Computed values

Crystal & Symmetry & Case & Method & Remark & Surface energy [J/m2] \\
\hline
CdSn$_{2}$As$_{2}$ & R-3m, rhombohedral & (01-18) facet & RPBE & - & 0.24 \\
ZrNb7Ga24 & P4/mmm & (001) surface & r2SCAN meta-GGA & - & 1.51 \\
K$_{5}$Bi$_{4}$ & C2/m, monoclinic & (201) facet & r²SCAN+rVV10 & - & 0.32 \\
La$_{3}$Au$_{3}$Bi$_{4}$ & I-43d, cubic & (321) facet & r2SCAN meta-GGA & may be polar & 0.87 \\
LaPt$_{5}$Ge$_{2}$ & Immm, orthorhombic & (121) facet & r2SCAN meta-GGA & - & 1.08 \\
boron thiophosphate (BPS$_{4}$) & I222, orthorhombic & (010) facet & r²SCAN+rVV10 & - & 0.14 \\
Ba$_{3}$CoN$_{3}$ & P6$_{3}$/m, hexagonal & (20-21) facet & r2SCAN meta-GGA & - & 0.57 \\
Ti3SnB & Pm-3m & (100) surface & r2SCAN meta-GGA & - & 1.85 \\
BiIn$_{2}$Se$_{4}$I & Pnma, orthorhombic & (001) facet & r²SCAN+rVV10 & - & 0.24 \\
Sc$_{4}$AuGa$_{3}$ & P4/mmm, tetragonal & (111) facet & r²SCAN+rVV10 & - & 1.47 \\
Zn15MoO16 & Cm & (041) surface & r2SCAN meta-GGA & - & 0.90 \\
Zr6Sb2N & Amm2 & (131) surface & r2SCAN meta-GGA & - & 1.20 \\